First-principles data

Calculations on ZrTi2O5 (C2/c, No. 15) with r2SCAN+U yield a cell volume per atom of 11.9 Å³ per atom.
With r2SCAN+U, we obtain for the La5Cr5O14(010) surface (C2/c, No. 15) a surface energy per unit area of 1.46 J/m2.
With r²SCAN, we obtain for the Li2Se2O7(011) surface (P-1, No. 2) a surface energy per unit area of 0.22 J/m2.
With r2SCAN+rVV10, we obtain for HfO(NO3)2 (hafnium(IV) oxynitrate) (R-3, No. 148) a cell volume per atom of 12.9 Å³ per atom.
With diffusion Monte Carlo on cohesion (with LDA's fixed nodes), we obtain for SiI3 (disilicon hexaiodide) (R-3, No. 148) an E_coh (DMC) of 2.61 eV per atom.
With r2SCAN+rVV10, we obtain for SbI (C2/m) (no spin) a cell volume per atom of 38.3 Å³ per atom.
Calculations on ScZrF7 (I4/mmm, No. 139) with r2SCAN+rVV10 yield a cell volume per atom of 13.4 Å³ per atom.
Calculations on RuNbO5 (P21/c) with HSE06+D3 yield a maximum local magnetic moment of 1.28 μ_B and a Js of 0.00 T.